{"compound": "GaAs (gallium(III) arsenide)", "space_group": "#216", "system": "germanium on the arsenic sublattice at the As-core 90° Shockley partial dislocation, Burgers vector 1/6⟨112⟩, line along ⟨110⟩, glide plane (111), core structure: glide set, with the double-period reconstruction, one defect per 16.0 Å of line", "method": "r2SCAN", "nearest-neighbor distance of Ge in bulk, q = -1 [Å]": 2.40, "Löwdin partial charge of Ge in the bulk for the -1 charge state [e]": -0.16}